{"formula": "Au4Pd3", "sg": "I4/mmm", "xc": "SevenNet-l3i5 (machine-learned potential)", "remark": "without LO-TO splitting", "ω_max(Γ) [cm⁻¹]": 154}
{"formula": "MgZr3", "sg": "I4/mmm", "case": "+1.5% biaxial strain in the (001) plane", "xc": "EAM (force field)", "atomic volume [Å3/atom]": 22.6}
{"formula": "rhombohedral ordered Cs0.5Na0.5H", "sg": "R3m", "xc": "DFT-HSE06", "remark": "without LO-TO splitting", "ω_max(Γ) [cm⁻¹]": 802}
{"formula": "monoclinic ordered CsK1.5Na0.5H2F", "sg": "C2", "case": "+0.5% biaxial strain parallel to (001)", "xc": "DD-PBE0", "calculated minimum direct band gap [eV]": 6.179}
{"formula": "monoclinic CdGeAsSb", "sg": "Cc", "xc": "SevenNet-0 (machine-learned potential)", "atomic volume [Å3/atom]": 29.2}
{"formula": "triclinic Li2HgBr2I2", "sg": "P1", "xc": "evGW@r2SCAN", "calculated minimum direct band gap [eV]": 4.963}
{"formula": "rhombohedral PbAs2Te4", "sg": "R-3m", "case": "fixed GeAs2Te4 cell", "xc": "optB88-vdW", "remark": "without LO-TO splitting", "ω_max(Γ) [cm⁻¹]": 190}
{"formula": "tetragonal SrGeP2", "sg": "I-42d", "xc": "DFT-PBEsol", "direction-averaged hole mass mh (harmonic mean) [m_0]": 0.299, "polycrystalline shear modulus in the Voigt-Reuss-Hill approximation [GPa]": 16.02, "Young's modulus (Voigt–Reuss–Hill average) [GPa]": 43.59, "elastic constant C11 [GPa]": 123.3, "elastic constant C12 [GPa]": 54.17}